First-principles data

| Compound | Symmetry | System | Method | Remark | Result |
|---|---|---|---|---|---|
| alpha-CTa2 | No. 164 | sheared by +3.38% between the [1-100] and [0001] axes | r²SCAN | doubtful: two programs disagree under PBEsol | 589 nm reflectivity 51.35 %; extinction coefficient at 589 nm 2.913; extinction coefficient at 193 nm 2.199 |
| Sc2Ru4GaTl | P4/mmm | - | PET-MAD-S 1.6 (machine-learned potential) | - | lowest optical phonon frequency at Γ (imaginary shown as negative) 83.82 cm^-1 |
| Ta7VAu4 | I4mm | - | PET-OMat-S (machine-learned potential) | - | G_Hill 55.18 GPa; Hill Young's modulus E_H 150.6 GPa; C11 295.8 GPa; C12 112.2 GPa; C13 153.0 GPa; C33 244.9 GPa |
| C28H12F4N4O2S2 | No. 2 | pressurized to 2 GPa | SCAN0 | - | calculated E_g 1.51 eV |
| C4H7BrClNS2 | No. 9 | - | PET-MAD-S 1.6 (machine-learned potential) | - | bulk modulus B 7 GPa |
| SrPbCuO2F2 | Cmcm | - | HSE | - | near-Fermi-level density of states (DOS, window half-width ≈ 0.4 eV) 0.093 states/eV per atom |
| Fe4Cd3Ge | P4/mmm | - | HSE | doubtful: it relaxed to a cell whose proportions differ from the given one's by over 8% | mean atomic volume 16.5 A^3/atom |
| rock-salt VN | Fm-3m | on the lattice of TiN | r²SCAN | - | near-Fermi-level density of states (DOS, window half-width ≈ 0.2 eV) 0.987 states/eV per atom; mean Fermi velocity ⟨v_F⟩ 2.885 10⁵ m/s; spin polarization near the Fermi level 71.02 %; highest spin magnetic moment among all atomic sites 1.461 μ_B |
| N2Ra | No. 15 | (010) in-plane biaxial strain of -0.75% | HSE | - | calculated E_g 0.00 eV |
| Ba2LaRuO6 | R-3 | +1% uniaxial strain along [0001] | HSE | - | mean ε_trans -0.336 % |
| HfO6TiZr | No. 156 | - | MACE-MPA-0 (machine-learned potential) | - | mean atomic volume 10.6 A^3/atom |
| CoGaHfRh | No. 216 | - | GGA-PBEsol | - | mean atomic volume 14.4 A^3/atom |